Simulation summary

## reaction Ir(EtCp)(cod)* → Ir(cyclo[C(CHCH3)CHCHCHCH])(cod)* + H* on Ir(111) precovered with 0.6 (EtCp) per nm², 1.61 nm² cell, cod: 1,5-cyclooctadiene
RPBE//rev-vdW-DF2 results
remark: it binds differently on the clean surface
TS energy shift, covered minus clean surface, gas-referenced: 0.31 eV

## α-cristobalite SiO2(101) with 4.9 single silanols per nm², ordered monolayer of the silanetriol C12H25F3O3Si (O-H* + R-Si(OH)3 → O-Si(OH)2R* + H2O, R = 12,12,12-trifluorododecyl)
rev-vdW-DF2 results
remark: this kind of calculation missed its lab check; the silanes aren't cross-linked
most favorable packing density by energy per molecule (2.45 or 4.9): 2.45 molecules/nm²

## the gas-phase ion-pair formation e⁻ + Ir(SiH3) → Ir⁻ + SiH3⁺ + e⁻
B2GP-PLYP-D3(BJ)//ωB97X-D3(BJ) results
remark: not checked against measurements
thermochemical threshold at 0 K: 9.65 eV

## the intermediate in the aqueous cleavage of the Si-O bond of Si(OH)3-OSiH3 (a cluster model of SiO2) by F⁻, 2 further explicit waters, etchant at 1 mol/L, associative path; at this point: adduct
B3LYP-D4/C-PCM results
length of the Si–O bond to the leaving group: 1.745 Å
new Si–F bond length: 1.766 Å
angle subtended at the central atom by the added group and the leaving group: 179 °

## amorphous indium gallium zinc oxide with an atomic ratio of In:Ga:Zn = 2:1:1, Zn atom (bonded to 4 O; 3.11 Å from the defect) at interstitial H (charge +1; as a hydroxyl; nearest metals Zn at 2.3 Å, Zn at 2.3 Å, In at 2.6 Å, Ga at 2.8 Å and In at 3.0 Å)
HSE06 on r²SCAN geometries results
remark: such values missed their lab check; a learned potential made the glass
⁶⁷Zn quadrupolar coupling constant C_Q: 9.3 MHz

## MoSi2 in No. 139, C11b-type, stress-relaxed [001] tensile test, constant hydrostatic P = 4 GPa, stress and strain referenced to the unstretched crystal at P
r2SCAN meta-GGA results
remark: past the first instability in r2SCAN
min. phonon freq. (12.5% tensile strain, small-supercell q-points, excl. Γ acoustic modes, imaginary if < 0): -3.20 THz
min. phonon freq. (15% tensile strain, small-supercell q-points, excl. Γ acoustic modes, imaginary if < 0): -4.36 THz

## the gas-phase ligand exchange SnCl4 + SiH3N(CH3)2 → Sn(N(CH3)2)Cl3 + SiH3Cl
transition-state theory with Eckart tunneling on PW6B95-D3(BJ)//ωB97X-D3(BJ) results
remark: not checked against measurements
log₁₀[k_∞(100 °C)/(cm³ molec⁻¹ s⁻¹)]: -20.5
log₁₀[k_∞(200 °C)/(cm³ molec⁻¹ s⁻¹)]: -19.5
log₁₀[k_∞(300 °C)/(cm³ molec⁻¹ s⁻¹)]: -18.8
log₁₀[k_∞(400 °C)/(cm³ molec⁻¹ s⁻¹)]: -18.3

## pair of neutral Ca and Lu atoms in vacuum, lowest electronic state found, classical scattering, repulsive part of the potential, Lu projectile on a stationary Ca target, lab-frame energy
scalar-relativistic r²SCAN results
remark: not checked against measurements
elastic stopping cross section at 537 eV: 689 eV Å²
elastic stopping cross section at 1610 eV: 1260 eV Å²
elastic stopping cross section at 5366 eV: 2290 eV Å²
elastic stopping cross section at 16097 eV: 3610 eV Å²

## B20 RhSi
r²SCAN+SOC + Boltzmann transport results
remark: the same calculation in r2SCAN missed its lab check
phonon-limited electrical resistivity at 295 K: 64.8 μΩ-cm
phonon-limited electrical resistivity at 373 K: 79.2 μΩ-cm
phonon-limited electrical resistivity at 673 K: 114 μΩ-cm

## NbAs in No. 109, substrate-free layer, 1.18 nm thick, parallel to the (001) plane, 8 atomic planes, different top and bottom terminations (top: Nb), ordered array of 8.3 F adatoms per nm² on the upper surface, at 300 K, current flow in the better-conducting in-plane ⟨100⟩ direction
PBEsol + non-self-consistent spin-orbit coupling on rescaled r²SCAN geometries results
remark: not checked against measurements
ballistic conductance per unit width at E − E_F = -0.2 eV: 8.86 G₀/nm
ballistic conductance per unit width at E − E_F = -0.1 eV: 8.66 G₀/nm
ballistic conductance per unit width at E − E_F = +0.1 eV: 5.55 G₀/nm
ballistic conductance per unit width at E − E_F = +0.2 eV: 3.69 G₀/nm

## dissociation of adsorbed CH2C(CH2)NC(CH3)NC(CH2)CH2 into adsorbed CH2C(CH)NC(CH3)NC(CH2)CH2 and an adsorbed H atom on Ni-terminated δ-Ni2Si(100) (axes b < a < c)
harmonic transition-state theory on RPBE//rev-vdW-DF2 results
log10 k_f(200 °C) in s⁻¹: 3.7
log10 k_f(300 °C) in s⁻¹: 5.3
log10 k_f(400 °C) in s⁻¹: 6.4
log10 of the reverse rate constant in s⁻¹ at 300 °C, per site at unit coverages: 9.6

## free-standing ZrO2 slab (parent phase: polar orthorhombic Pca21, orientation: (001), cation layers: 6), polar axis c, 1×2 cell, with 2 × (OH⁻ added on the positive face and H⁺ added on the negative face), doped with 2 N for O and 1 O vacancy per 53 Å² cell, dopants in the outermost cation layer at the polarization's negative face
r²SCAN on r²SCAN+rVV10 geometries results
remark: not checked against measurements; sensitive to the arrangement of H
change in the vacuum level difference across the slab relative to the undoped slab (positively polarised face minus negatively polarised face): -1.08 eV

## Si substituting for Ru at the Σ3 (112)[1-10] symmetric tilt grain boundary in CsCl-type RuAl, number of solute atoms per unit GB area = 1.15 nm⁻²
r²SCAN + Landauer transport results
remark: this method missed its lab check on pure metals' clean boundaries; may not be converged
excess specific resistance relative to the clean boundary: 0.231 fΩ m²
AR: 0.886 fΩ m²
1 − T̄ (T̄ = mean electron transmission probability): 54.7 %
areal Landauer conductance: 0.6171 ×10¹⁵ S/m²

## cyclo-[C(C(C)(CH3))CHCHC(CH3)CHCH] on Ru(0001)
r²SCAN+rVV10//rev-vdW-DF2 results
remark: the same calculation in rev-vdW-DF2 missed its lab check
E_f (vs. CH4(g), H2(g)): 7.70 eV

## otherwise uncovered silicon (001) surface with 2×1 periodicity, reaction H* + H* → H2(g) (recombinative desorption) at neighbouring atoms of two dimers in one row (Si-H and Sn-H), slab model with a 2.36 nm² lateral cell
transition-state theory on HSE06-D3(BJ)//r²SCAN+rVV10 results
remark: r2SCAN+rVV10 missed its lab check on barriers; a state with two lone dangling bonds may have a lower, spin-polarized form
log10(k/s⁻¹) at 400 °C: 1.9
log10(k/s⁻¹) at 600 °C: 4.5
log10(k/s⁻¹) at 800 °C: 6.1
log10(k/s⁻¹) at 1000 °C: 7.3

## bare a-InGaZnO4, Cl atom (bonded to Ga of the surface) of reacted SiCl4 (split into Cl3Si (on O and Zn) and Cl (on Ga)), surface coverage 0.86 nm⁻²
PBEsol ΔSCF on r²SCAN+rVV10 geometries results
remark: its lab check passed, but had no case like this; one small patch, and a learned potential made the glass; other products may be lower
Cl 2p3/2 core-electron binding energy (CEBE) from the adsorbate-free substrate's vacuum level on a scale anchored to one measured line: 204.62 eV

## hydroxylated anatase TiO2(001), with 4.7 terminal OH per nm², after replacing 4.7 OH per nm² by Br, 1.28 nm² cell
r²SCAN+rVV10 results
E_HOMO of the slab's top half (vs. vacuum level): -7.51 eV
conduction band edge of the slab's upper half on the absolute (vacuum) scale: -5.85 eV

## one ruthenium atom incorporated on the titanium sublattice of Al3Ti at 1.3 Å below the aluminum-terminated (110) face
r²SCAN+rVV10 on rescaled rev-vdW-DF2 geometries results
remark: the same calculation in rev-vdW-DF2 missed its lab check on pure metals
ΔE_sub (Ru from Ru(s), Ti to Ti(s)): -0.20 eV
ΔE_seg (this site minus the equivalent site at 4.0 Å depth): -0.02 eV

## zinc blende BAs, arsenic-site sulfur, +1 charge state, excluding phonon scattering by free carriers
PBEsol (partly with r²SCAN force constants) + T-matrix and Boltzmann transport results
remark: the same calculation in r2SCAN missed its lab check on dopants that give free carriers
lattice heat conductivity for 1 × 10¹⁷ defects per cubic centimetre at 300 K: 1240 W/mK
κ_L at 300 K with 1 × 10¹⁸ defects/cm³: 1150 W/mK
lattice heat conductivity for 1 × 10¹⁹ defects per cubic centimeter at 300 K: 711 W/mK
phononic thermal conductivity at 300 K with 1 × 10²⁰ defects per cubic centimeter: 248 W/mK
κ_L at 300 K with 1 × 10²¹ defects/cm³: 94.5 W/mK

## (OH + H)/Si(100)-(2×1) (1 OH and 1 H per dimer, all OH on the same side of the row), reaction O-[C3H9Si]* + MoO2Cl2 → O-MoOCl2(O[C3H9Si])* at a full inhibitor layer of (dimethylamino)trimethylsilane (bound by SiMe3(NMe2) + H* → SiC3H9* + C2H7N; 3.4 per nm²), A = 1.18 nm², P = 10 Pa
transition-state theory on optB88-vdW//r²SCAN+rVV10 results
remark: not checked against measurements; with estimated vibrations
Arrhenius activation energy referenced to the adsorbed state at 400 °C: 2.28 eV
log10 of the forward rate constant from the adsorbed state (s⁻¹) at 400 °C: -5.2
log10 of the rate constant of the reverse reaction in s⁻¹ at 400 °C: 2.0
log₁₀ of the forward reaction rate per surface site (s⁻¹) at 400 °C, back reaction ignored: -15.3

## Co(0001) with an adatom, reaction Co* + PF3(g) → Co(PF3)(g) at the added Co atom (originally bonded to 3 Co), 1.31 nm² cell
RPBE//r²SCAN+rVV10 results
remark: not checked against measurements; another spin state is close in energy
energy change of the overall reaction per etched atom: 2.32 eV

## parallel-aligned MoSe2 bilayer with the top layer shifted halfway from AbA BcB to AbA CaC stacking, biaxial strain ε = -1%, site order: bottom to top, uppercase = anion
HSE06-D3(BJ) on r²SCAN+rVV10 geometries results
remark: not checked against measurements; sensitive to the layer spacing, which this method didn't relax
energy relative to AbA BcB stacking: 29.19 meV per unit cell

## HfZrO4 in Pc, N on O's site, polar orthorhombic phase, Hf and Zr in alternate (001) planes, charge +2, spin 1/2, on the O site with 2 Hf and 1 Zr at a mean 2.11 Å, about C1 symmetry, nucleus: Zr with 7 O at 2.02 to 2.45 Å, 3.25 Å from the atom with the most spin
PBEsol on HSE06 geometries results
⁹¹Zr quadrupole coupling constant C_Q: -56.9 MHz
spin density integrated over the atom's Voronoi cell: 0.011 electrons

## pair of neutral Ar and Os atoms in vacuum, most stable electronic state found, E = 0 for the dissociated atoms
scalar-relativistic PBE0 results
remark: not checked against measurements; lacks spin-orbit coupling, which matters here
interaction potential at an internuclear distance of 1 Å: 140.1 eV
interaction potential at an internuclear distance of 1.1 Å: 88.94 eV
interaction potential at an internuclear distance of 1.2 Å: 57.52 eV
interaction potential at an internuclear distance of 1.3 Å: 37.66 eV
interaction potential at an internuclear distance of 1.4 Å: 24.85 eV
interaction potential at an internuclear distance of 1.5 Å: 16.53 eV

## the gas-phase protolysis SiH(CH3)3 + CH3OH → Si(CH3)3(OCH3) + H2
PBE0-D3(BJ)//ωB97X-D3(BJ) results
enthalpy change of the reaction at 298 K: -89.7 kJ/mol

## CHNH2 adsorbed on Si/Ti-terminated Ti5Si3(0001)
rev-vdW-DF2 results
remark: this method missed its lab check; the program warned about an electronic state
ΔE_f (vs. CH4(g), NH3(g), H2(g)): -0.22 eV

## gas-phase DEA pathway from Ru(CO)4(PF3) to the fragment anion PF3⁻ and its neutral counterpart Ru(CO)4
PBE0-D3(BJ)//ωB97X-D3(BJ) results
remark: not checked against measurements
thermochemical threshold at 0 K: 1.71 eV

## gas-phase dissociation PH2(SiMe3) → PH(SiMe3) + H
PBE0-D3(BJ)//ωB97X-D3(BJ) results
remark: not checked against measurements
BDE(0 K): 3.35 eV

## zinc- and tungsten-codoped wurtzite AlN, with 25% and 8.33% of cation sites occupied, respectively, stress-free, Al32Zn12W4N48 SQS supercell, one configuration
r²SCAN+rVV10 results
Bader charge of Al (average): 2.50 e
Bader charge of W (average): 2.47 e
Bader charge of Zn (average): 1.10 e
Bader charge of N (average): -2.15 e

## Σ3 (111)[1-10] symmetric tilt grain boundary in L12 Al3Sc
LAK + Landauer transport results
remark: the same calculation in r2SCAN missed its lab check on pure metals' clean boundaries
AR: 0.706 fΩ m²
1 − T̄ (T̄ = mean electron transmission probability): 27.8 %
areal Landauer conductance: 0.3935 ×10¹⁵ S/m²

## La atom dissolved interstitially in amorphous TiO2, charge state +3, averaged over cells
r²SCAN+rVV10 on r²SCAN geometries results
remark: not checked against measurements; a learned potential made the glass; a lower path may be missing
energy barrier to migrate 10 Å from the most stable site: 4.49 eV

## cubic Dy2O3, dysprosium-site boron, site 8a, first coordination shell 6 × O, average site–O distance 2.28 Å
DD-RSH-CAM results
remark: a charge may not be stable; the host's gap may be too wide; 4f levels left out
transition level ε(-2/-1) measured from the VBM: 6.58 eV
transition level ε(-2/-1) measured down from the CBM: 0.16 eV